Calculated properties

monoclinic FeCu2Na3O6 in C2/m
functional: r2SCAN+U
ρ: 4.57 g/cm3
decomposition energy (negative if stable): 58 meV per atom

ZnV2O6 in Pbcn
functional: r2SCAN
ρ: 4.84 g/cm3
decomposition energy (negative if stable): 11 meV per atom
cohesive energy (E_coh): 5.42 eV/atom
experiment: ZnV2O6 (C2): density = 4350 kg/m³

tetragonal Sn4LiSe5 in I4/m
functional: r2SCAN
ρ: 5.72 g/cm3
decomposition energy (negative if stable): 40 meV per atom
cohesive energy (E_coh): 3.28 eV/atom
density of states at the Fermi level: 0.32 per eV per atom

triclinic Sn4Al2O11 in P-1
functional: r2SCAN+rVV10
ρ: 5.56 g/cm3
decomposition energy (negative if stable): 138 meV per atom
cohesive energy (E_coh): 5.33 eV/atom

V8Rh in R-3
functional: r2SCAN
ρ: 7.14 g/cm3
decomposition energy (negative if stable): 2 meV per atom
cohesive energy (E_coh): 4.95 eV/atom
density of states at the Fermi level: 1.09 per eV per atom

tetragonal Pd4Y2P3 in I-4m2
functional: r2SCAN
ρ: 7.30 g/cm3
decomposition energy (negative if stable): 12 meV per atom
cohesive energy (E_coh): 4.98 eV/atom
density of states at the Fermi level: 0.20 per eV per atom

tetragonal Mo7Nb9 in P4/mmm
functional: r2SCAN
ρ: 9.30 g/cm3
decomposition energy (negative if stable): 5 meV per atom
cohesive energy (E_coh): 6.20 eV/atom
density of states at the Fermi level: 0.65 per eV per atom

monoclinic chromium metaphosphate (CrP3O9) in Cc
functional: r2SCAN+U
ρ: 3.04 g/cm3
decomposition energy (negative if stable): 9 meV per atom

cubic Co20V3B6 in Fm-3m
functional: r2SCAN
ρ: 8.30 g/cm3
decomposition energy (negative if stable): 66 meV per atom
cohesive energy (E_coh): 5.21 eV/atom
density of states at the Fermi level: 0.79 per eV per atom

SrAg2SiS4 in I-42m
functional: r2SCAN
ρ: 4.35 g/cm3
decomposition energy (negative if stable): -13 meV per atom
cohesive energy (E_coh): 4.01 eV/atom
experiment: density = 4.379 g/cm³ (tetragonal, X-ray density)

orthorhombic cesium sulfide (Cs2S) in Pnma
functional: r2SCAN+U+rVV10
ρ: 4.23 g/cm3
decomposition energy (negative if stable): -170 meV per atom
experiment: density = 4.19 g/cm³ (direct density measurement)

tetragonal URh2O6 in P42/mnm
functional: r2SCAN
ρ: 8.43 g/cm3
decomposition energy (negative if stable): -43 meV per atom
cohesive energy (E_coh): 5.70 eV/atom